First-principles data

clean (1$\bar{1}$02) face of α-phase Al$_{2}$O$_{3}$, etch step HBr(g) → Br (on 1 Al) + H (on 1 O) (HBr splitting its H-Br bond, starting over Al and O), simulation box with 1.22 nm² in-plane area by r²SCAN+rVV10 => zero-point correction to the reaction energy (from the separated reactants to the product) 0.16 eV
perovskite SrSnO3, (111) film at +2% biaxial strain, space group P21/c by DFT-PBEsol (remark: not checked against measurements) => strain energy relative to the stress-free cell 40.1 meV per formula unit, mean in-plane stress (positive if tensile) 4.9 GPa
one Sc atom on a defect-free, freestanding hexagonal SiO$_{2}$ bilayer, adatom at its adsorption site, supercell with 84 sheet atoms by HSE06+rVV10 on r²SCAN+rVV10 geometries => highest filled level relative to the vacuum (on the atom's side) -2.85 eV, lowest empty level relative to the vacuum (on the atom's side) -2.22 eV
amorphous InGaZnO4 of low density (5.24 g/cm³), O atom (bonded to 1 In, 1 Ga and 1 Zn; 2.37 Å from the defect) at interstitial H (charge -1; as a hydroxyl; nearest metals Zn at 2.4 Å, Ga at 2.6 Å, In at 2.6 Å, In at 2.7 Å and Ga at 2.9 Å) by LAK on r²SCAN geometries (remark: such values missed their lab check; a learned potential made the glass; metals trap two of the electrons, and in HSE06 such forms are almost never as stable as charge +1) => quadrupole coupling C_Q of ¹⁷O 4.47 MHz
pseudomorphic Pt film on Ta(110) by DFT-PBEsol (remark: the same calculation in r2SCAN+rVV10 missed its lab check on wetting; the program warned about an electronic state) => binding energy per atom of the first monolayer against free atoms (positive if bound) 7.62 eV
self-trapped holes (peroxide, charge state +2) in amorphous Ga-Zn-O (Ga:Zn = 2:1), on atoms no more than a few Å from an O site at the VB top that originally had one Ga–O bond of 1.82 Å and Zn–O bonds of 1.90 and 1.94 Å by HISS (remark: a learned potential made the glass; not checked against measurements, and a related check on crystals missed; one site in one model) => transition level below conduction band (+2/0) 2.70 eV, transition level above valence band (+2/0) 1.54 eV
Pca2_1 Hf$_{0.5}$Zr$_{0.5}$O$_{2}$:(La,Si) with 6.25% La and 3.12% Si on the cation sublattice and 1.56% charge-compensating V_O on the O sublattice, σ = 0, Zr$_{15}$Hf$_{14}$La$_{2}$SiO$_{63}$ SQS (one configuration), monodomain, direction 1 = longest axis, direction 3 = +P defined from the fluorite structure by DFT-HSE06 (remark: not checked against measurements) => elastic constant C44 79 GPa, elastic constant C55 59 GPa, elastic constant C66 99 GPa
first intermediate species in the splitting of the Si–Ge linkage of SiH$_{2}$(OH)–Ge(GeH$_{3}$)$_{3}$ (a molecular cluster model of SiGe) by HF attack in water, 3 further explicit waters, etchant at 1 mol/L, associative path; at this point: adduct by B3LYP-D4/C-PCM => Si-Ge distance (bond to the leaving group) 2.423 Å, Si-F distance (new bond) 1.856 Å, angle between the new bond and the bond to the leaving group 88 degrees
p(2×1)-O/Mo(110) (0.5 ML, threefold hollow), surface Mo atom (bonded to 2 O and 10 Mo, and to O and C of the adsorbate; 1.0 Å below the adsorbate-free surface's top heavy atom) beside intact adsorbed W(CO)6, coverage 0.89 × 10¹⁴ cm⁻² by r²SCAN ΔSCF on r²SCAN+rVV10 geometries (remark: its lab check passed, but had no case like this; at best metastable, as a reacted form is lower) => core-level Mo 3d5/2 binding energy (from the Fermi level, calibrated to one measured line) 228.38 eV, core-level Mo 3d5/2 binding-energy shift (relative to the substrate's own line) 0.49 eV, initial-state part of the Mo 3d5/2 shift (relative to the substrate's own line) 0.56 eV, final-state (screening) part of the Mo 3d5/2 shift (relative to the substrate's own line) -0.07 eV
bare TiN(100), reaction MoF6 → MoF5* + F* at a full inhibitor layer of pyridine (bound by pyridine → C5H4N* + ½ H2; 4.5 per nm²), 1.78 nm² cell, gas at 10 Pa by transition-state theory on rev-vdW-DF2//r²SCAN+rVV10 (remark: not checked against measurements; each molecule is taken to wait as the bound ion; from a constrained structure, not a true saddle; its electronic state is in doubt; the adsorbed precursor is ionized, so this holds only at about one per cell; the top may be a constrained point on the way into the layer; with estimated vibrations) => Arrhenius activation energy of the reaction from the adsorbed state (400 °C) 1.19 eV, log10 of the rate constant of the reaction from the adsorbed state in s⁻¹ (400 °C) 3.2, log10 of the forward rate per site in s⁻¹, ignoring the reverse reaction (400 °C) 3.2
La+W co-substituted HfO$_{2}$ with the tetragonal P42/nmc structure (cation-site fractions: 6.25% La, 3.12% W), no applied stress, one SQS realization with cell contents Hf$_{29}$La$_{2}$WO$_{64}$ by DFT (LDA) (remark: not checked against measurements; the tetragonal cell is distorted, and is tetragonal only on average) => shortest edge of the pseudocubic cell 5.068 Å, middle edge of the pseudocubic cell 5.085 Å, longest edge of the pseudocubic cell 5.088 Å
amorphous Si$_{3}$N$_{4}$ with 4.3×10¹⁴ cm⁻² NH$_{2}$ and 4.3×10¹⁴ cm⁻² NH, reaction Mo(MeCp)(CO)2(NO) → Mo(MeCp)(CO)(NO)* + CO (Mo(MeCp)(CO)2(NO) = dicarbonyl(methylcyclopentadienyl)(nitrosyl)molybdenum) at a full inhibitor layer of acetylacetone (enol) (bound by Hacac + NH2* → C5H7O2* + NH3; 3.4 per nm²), 1.16 nm² periodic slab, gas held at 10 Pa by transition-state theory on r²SCAN+rVV10 (remark: not checked against measurements; from a constrained structure, not a true saddle; its edge-sharing tetrahedra may be unusually reactive; one patch of a glass that a learned potential made; the slab has a lower form; with estimated vibrations) => log10 of the prefactor of the reaction from the adsorbed state in s⁻¹ (250 °C) 12.4, log10 of the rate constant of the reaction from the adsorbed state in s⁻¹ (250 °C) -33.4
an adlayer of SiH on Si/Ti-terminated C54-TiSi2(131) (axes a < b < c), 1.11 nm² cell by r²SCAN+rVV10//rev-vdW-DF2 (remark: not checked against measurements) => mean formation energy per adsorbate (0.9 per nm², against SiH4(g) and H2(g)) -1.01 eV, mean formation energy per adsorbate (2.7 per nm², against SiH4(g) and H2(g)) -0.99 eV, mean formation energy per adsorbate (5.4 per nm², against SiH4(g) and H2(g)) -0.75 eV, mean formation energy per adsorbate (8.1 per nm², against SiH4(g) and H2(g)) -0.61 eV, mean formation energy per adsorbate (13.6 per nm², against SiH4(g) and H2(g)) -0.30 eV, mean formation energy per adsorbate (16.3 per nm², against SiH4(g) and H2(g)) -0.07 eV
Σ = 11 (441)/($\bar{2}$$\bar{2}$5) asymmetrical tilt boundary about the [1$\bar{1}$0] axis in f.c.c. gold by DFT-r2SCAN (remark: not checked against measurements) => work of cleaving the perfect crystal on the boundary's planes 2.08 J/m²
H-terminated Ge(001)-(2×1) except at the reaction site, reaction GeH4(g) → GeH3* + H* (dissociative adsorption) at the two atoms of one dimer (bare Ge and bare Ge), slab model with a 2.56 nm² lateral cell by transition-state theory on r²SCAN+rVV10 (remark: this method missed its lab check on barriers) => log10 of the rate of crossing the barrier in s⁻¹ (from the gas at 1 Torr, per free site, 300 °C) 0.8, log10 of the rate of crossing the barrier in s⁻¹ (from the gas at 1 Torr, per free site, 400 °C) 1.1, log10 of the rate of crossing the barrier in s⁻¹ (from the gas at 1 Torr, per free site, 500 °C) 1.4, log10 of the rate constant of crossing the barrier in s⁻¹ (from the adsorbed state, 300 °C) 7.5, log10 of the rate constant of crossing the barrier in s⁻¹ (from the adsorbed state, 400 °C) 8.2, log10 of the rate constant of crossing the barrier in s⁻¹ (from the adsorbed state, 500 °C) 8.7
gas-phase reaction IrI3 → IrI2 + I by optB88-vdW//PBE0-D3(BJ) (remark: not checked against measurements; a ground state's spin is unsure; spin-orbit coupling is treated only roughly) => reaction enthalpy at 298 K 200.8 kJ/mol